Calculated properties

crystal, symmetry, theory, remark, result
CoPt5Sb, P4/mmm, r²SCAN, -, mean Bader basin volume V_Bader of Co 9.9 Å^3; mean Bader basin volume V_Bader of Pt 17.9 Å^3; mean Bader basin volume V_Bader of Sb 16.9 Å^3
LaCeO2Br2, No. 99, r2SCAN+rVV10, -, shortest Ce–O distance 2.37 angstrom; shortest La–O distance 2.39 angstrom; shortest Ce–Br distance 3.27 angstrom; shortest La–Br distance 3.27 angstrom
Sr2IrZn3Ge4, No. 115, r²SCAN, -, CIE L* 74; CIELAB a* 6; b* -6; colour coordinate C* (CIELAB) 9
Fe5Co, P-3m1, r²SCAN, -, principal EFG component Vzz at the Co site 0.05 ×10²¹ V/m²; ηQ(Co) 0.00; magnitude of the Co quadrupole coupling constant 0.493 MHz; highest ν_NQR(Co) 0.106 MHz
PbMgGe2Cl8, No. 2, r2SCAN+rVV10, -, hole effective mass along a direction 22° from [01−1] 1.3 m₀; hole effective mass along a direction 24° from [101] 2.5 m₀; hole effective mass along a direction 13° from [1−1−1] 4.8 m₀
ScTiSb, P4/nmm, r²SCAN, -, volume per atom 21.0 A^3/atom
Sc2Pd, No. 227, r²SCAN, -, volume per atom 20.1 A^3/atom
Mo3IrB3, No. 63, r²SCAN, -, average Mo Bader charge 0.87 e; average Ir Bader charge -0.95 e; average B Bader charge -0.55 e
Ba3Ag2Zn4, C2/m, r²SCAN, -, volume per atom 28.7 A^3/atom
K2PuBr6, No. 12, r2SCAN+U, -, enthalpy of formation -1.81 eV/atom
SrLaPd2In4, Amm2, r²SCAN, "metallic, and in good metals electrons carry most of the heat", bulk modulus divided by modulus of rigidity 2.55; speed of sound (longitudinal) 3.57 km s⁻¹; S-wave velocity VS 1.81 km s⁻¹; mean sound speed 2.03 km s⁻¹; Debye temperature 209 K; minimum lattice thermal conductivity κ_min 0.48 W/m·K
BiSnTe2, No. 63, r2SCAN+rVV10, -, 6s orbital population per Bi atom (occupied states) 1.9; mean energy of the filled bismuth 6s states measured from the Fermi level -11.21 eV; 6p orbital population per Bi atom (occupied states) 2.8; mean energy of the filled bismuth 6p states measured from the Fermi level -3.28 eV; 5s orbital population per Sn atom (occupied states) 1.9; mean energy of the filled tin 5s states measured from the Fermi level -6.43 eV